DFT results

When a ferroelectric Pca2_1 Hf0.5Zr0.5O2(001) film sandwiched between O-terminated RuO2(100) electrodes under short-circuit conditions (8 cation planes thick, ordered alloy, rutile RuO2 strained to fit the film, abrupt single-domain model, polarization counted from cubic fluorite, with 1 O added for each outermost cation at its top interface) is calculated with RPBE on r2SCAN+rVV10 geometries (remark: not checked against measurements; carriers spilled into the film in r2SCAN+rVV10, so barriers and fields reflect a pinned band edge, not the interface; sensitive to spin; such voltages were far off in lab checks, mostly with the wrong sign), the built-in bias V_bi (TE minus BE electron barrier, D = 0) is 1.61 V.

When a wurtzite Al0.67Sc0.33N(0001) film sandwiched between Ti-terminated TiN(111) electrodes under short-circuit conditions (8 cation planes thick, ordered alloy with zigzag chains of the rarer cation, rock-salt TiN strained to fit the film, abrupt single-domain model, with Nb in place of the metal of the electrode's first plane at its top interface) is calculated with TASK on r2SCAN+rVV10 geometries (remark: not checked against measurements; the electrode is strained by up to 5.6%; such voltages were far off in lab checks, mostly with the wrong sign), the built-in bias V_bi (TE minus BE electron barrier, D = 0) is -0.02 V.

We ran LDA on r2SCAN+rVV10 geometries on a ferroelectric Pca2_1 HfO2(001) film sandwiched between Ti-terminated TiN(111) electrodes under short-circuit conditions (8 cation planes thick, rock-salt TiN strained to fit the film, abrupt single-domain model, polarization counted from cubic fluorite, with 1/2 O removed and 1/2 N added for each outermost cation at its top interface) (remark: not checked against measurements; a band edge is near the Fermi level in r2SCAN+rVV10, so carriers may spill into the film; electrons in the film probably pin an interface's barrier; such voltages were far off in lab checks, mostly with the wrong sign) and found that its built-in bias V_bi (TE minus BE electron barrier, D = 0) is -0.18 V.

When a w-Al0.67Sc0.33N(0001) capacitor (Pt(111) electrodes, shorted, V = 0) (8 cation planes thick, ordered alloy with zigzag chains of the rarer cation, fcc Pt strained to fit the film, abrupt single-domain model, with 1 N removed and 1 O added for each outermost cation at its top interface) is calculated with TASK on r2SCAN+rVV10 geometries (remark: not checked against measurements; a band edge is near the Fermi level in r2SCAN+rVV10, so carriers may spill into the film; such voltages were far off in lab checks, mostly with the wrong sign), the built-in bias V_bi (TE minus BE electron barrier, D = 0) is -1.25 V.

When a shorted capacitor of polar (Pca21) ZrO2 (001) between Mo(110) electrodes (8 cation planes thick, bcc Mo strained to fit the film, abrupt single-domain model, polarization counted from cubic fluorite, with 1/2 F added for each outermost cation at its top interface) is calculated with TASK on r2SCAN+rVV10 geometries (remark: not checked against measurements; such voltages were far off in lab checks, mostly with the wrong sign), the built-in bias V_bi (TE minus BE electron barrier, D = 0) is 0.08 V.

When a short-circuited W(110)/Hf0.5Zr0.5O2(001)/W(110) capacitor with a polar Pca2_1 film (8 cation planes, ordered alloy, bcc W strained to fit the film, single-domain abrupt model, P vs cubic fluorite, top-interface electrode layer of Ti instead of W) is calculated with PBEsol on r2SCAN+rVV10 geometries (remark: not checked against measurements; a band edge is near the Fermi level in r2SCAN+rVV10, so carriers may spill into the film; electrons in the film probably pin an interface's barrier; such voltages were far off in lab checks, mostly with the wrong sign), the built-in bias V_bi (TE minus BE electron barrier, D = 0) is -0.87 V.

When the Pt(111)/Pca2_1-Hf0.5Zr0.5O2(111)/Pt(111) junction in short circuit (6 cation planes thick, ordered alloy, fcc Pt strained to fit the film, abrupt single-domain model, polarization counted from cubic fluorite, with 1/2 N added for each outermost cation at its top interface) is calculated with RPBE on r2SCAN+rVV10 geometries (remark: not checked against measurements; an electrode reconstructed; such voltages were far off in lab checks, mostly with the wrong sign), the built-in bias V_bi (TE minus BE electron barrier, D = 0) is 0.09 V.

When a shorted capacitor of polar (Pca21) Hf0.5Zr0.5O2 (001) between Ti-ended TiN(111) electrodes (8 cation planes thick, ordered alloy, rock-salt TiN strained to fit the film, abrupt single-domain model, polarization counted from cubic fluorite, with Al in place of the metal of the electrode's first plane at its top interface) is calculated with LDA on r2SCAN+rVV10 geometries (remark: not checked against measurements; electrons in the film probably pin an interface's barrier; such voltages were far off in lab checks, mostly with the wrong sign), the built-in bias V_bi (TE minus BE electron barrier, D = 0) is -0.15 V.

When a short-circuited Mo(110)/Hf0.5Zr0.5O2(001)/Mo(110) capacitor with a polar Pca2_1 film (8 cation planes thick, ordered alloy, bcc Mo strained to fit the film, abrupt single-domain model, polarization counted from cubic fluorite, with W in place of all the outermost cations and 1 O added for each outermost cation at its top interface) is calculated with r2SCAN+rVV10 (remark: not checked against measurements; such voltages were far off in lab checks, mostly with the wrong sign), the built-in bias V_bi (TE minus BE electron barrier, D = 0) is 0.55 V.

We ran LDA on r2SCAN+rVV10 geometries on a short-circuited W(110)/HfO2(001)/W(110) capacitor with a polar Pca2_1 film (8 cation planes thick, bcc W strained to fit the film, abrupt single-domain model, polarization counted from cubic fluorite, with 1/2 O added for each outermost cation at its top interface) (remark: not checked against measurements; such voltages were far off in lab checks, mostly with the wrong sign) and found that its built-in bias V_bi (TE minus BE electron barrier, D = 0) is 0.00 V.